We ran DD-r2SCANH+SOC on a neutral vacant oxygen site (next to 3 Bi) in AgBi$_2$O$_3$F in P2$_1$/m (simulation box of 28 atoms) and found that its calculated widest DOS gap near the Fermi level E$_F$ is 1.902 eV and its calculated gap between the highest occupied and lowest unoccupied levels is 1.902 eV.

When LaNb$_2$Al$_4$ in I4/mmm is calculated with SCAN+rVV10, the density of states N(E) averaged over approximately E$_F$ ± 0.4 eV is 0.688 states/eV per atom.

We ran HSE on Ge$_4$Bi$_3$InTe$_{10}$ in Pm and found that its density of states N(E) averaged over approximately E$_F$ ± 0.4 eV is 0.177 states/eV per atom.

We ran GGA-PBEsol on gold substituting for tungsten in WO$_3$ in P$\bar{4}$2$_1$m (1/8 substitution) (remark: doubtful: the moment doesn't fit the electron count, so bands are partly filled on this k-mesh) and found that its total spin moment m$_s$ of the cell is 0.778 Bohr magnetons and its maximum spin magnetic moment on a single atom is 0.069 Bohr magnetons.

When palladium substituting for nickel (site 5 of 5) in CoNi$_5$ in Amm2 (1/30 substitution) is calculated with r2SCAN+rVV10, the density of states N(E) averaged over approximately E$_F$ ± 0.4 eV is 1.244 states/eV per atom, the electron spin polarization in an energy window around E$_F$ is -76.35 %, the total spin moment m$_s$ of the cell is 32.25 Bohr magnetons and the maximum spin magnetic moment on a single atom is 2.049 Bohr magnetons.

We ran r²SCAN on ordered Ni$_4$Zn$_{2.5}$Hg$_{0.5}$Ge in Cmmm and found that its ΔE$_f$ is -0.14 eV atom⁻¹.

We ran WC on tungsten substituting for scandium (site 1 of 3) in Sc$_7$P$_3$ in P6$_3$mc (1/28 substitution) (remark: doubtful: it includes the strain energy of another functional's geometry) and found that its substitution energy E$_{sub}$ is 0.82 eV.

We ran SOGGA on neutral oxygen in an interstitial position in Ti$_3$RuPd$_4$ in P4/mmm (simulation box of 32 atoms) and found that its density of states N(E) averaged over approximately E$_F$ ± 0.4 eV is 0.578 states/eV per atom.